Simulation summary

Within LAK on r2SCAN geometries, an O atom (neighbours Zn at 2.09 Å (which has 3 O), In at 2.12 Å (5 O), In at 2.15 Å (6 O), In at 2.20 Å (6 O); 2.58 Å from the defect) at an O vacancy holding one H (charge +1; as H on metal; the missing O was bonded to 1 In, 1 Ga and 2 Zn; nearest metals Zn at 1.8 Å, Zn at 2.1 Å, In at 2.5 Å, Ga at 2.9 Å and Zn at 3.4 Å) in amorphous phase of In-Ga-Zn-O with 4:2:3 cation stoichiometry (remark: such values missed their lab check; a learned potential made the glass) is found to have a ¹⁷O QCC (C_Q) of 1.94 MHz and a η_Q of 0.73.
Within HSE06 on r2SCAN geometries, an O atom (bonded to 1 In, 1 Ga and 1 Zn; 2.86 Å from the defect) at an O vacancy holding one H (charge -1; as H on metal; the missing O was bonded to 2 In and 1 Zn; nearest metals In at 1.6 Å, In at 1.8 Å, Zn at 2.2 Å, Zn at 2.6 Å and In at 3.4 Å) in low-density amorphous InGaZnO4 (5.24 g/cm³) (remark: such values missed their lab check; a learned potential made the glass; metals trap two of the electrons, and in HSE06 such forms are almost never as stable as charge +1) is found to have a ¹⁷O QCC (C_Q) of 5.10 MHz.